Computed values

Formula & Space group & Case & Theory & Remark & Substitution energy [eV] \\
\hline
Zr2GaSb3 & P-4m2 & W substituting for Zr, 1 in 8 & vdW-DF3-opt2 & doubtful: it includes the strain energy of another functional's geometry & 2.73 \\
HfTe$_3$ (hafnium tritelluride) & P2$_1$/m & $\mathrm{Bi_{Hf}}$ defect, sublattice concentration 1/8 & r2SCAN meta-GGA & doubtful: it includes the strain energy of another functional's geometry & 3.31 \\
CuInBrI$_3$ & P1 & $\mathrm{Ga_{In}}$ defect, sublattice concentration 1/5 & HSE06 hybrid DFT & doubtful: it includes the strain energy of another functional's geometry & 0.02 \\
MgLa5Sc2 & I4mm & In substituting for Mg, 1 in 4 & r2SCAN meta-GGA & doubtful: the cells may differ in a second way, such as a distortion that only some of them made, so their differences needn't come from the stated change & -0.79 \\
Mn3GeC & I4/mcm & O substituting for C, 1 in 8 & HSE06 hybrid DFT & doubtful: it includes the strain energy of another functional's geometry & -1.33 \\
BeP$_2$ (beryllium diphosphide) & C2/c & substitutional vanadium on the phosphorus site (site 1 of 5), sublattice concentration 1/16 & r2SCAN+rVV10 & - & 3.13 \\
VIr$_2$Zn & P4/mmm & $\mathrm{Ga_{Zn}}$ defect, sublattice concentration 1/8 & PET-MAD-S 1.6 (machine-learned potential) & - & -0.35 \\
BaCu$_3$O$_4$ & Cmmm & $\mathrm{Se_{Cu}}$ defect (site 2 of 2), sublattice concentration 1/12 & r2SCAN meta-GGA & - & 1.56 \\